| Compound | Space group | System | Method | Energy relative to the unstrained cell [meV/atom] | Uniaxial stress, positive in tension [GPa] |
|---|---|---|---|---|---|
| Sr2CaPbTe4 | P2/m | +1.5% uniaxial strain along [001], other dimensions held | MACE-MPA-0 (machine-learned potential) | 1.608 | 0.943 |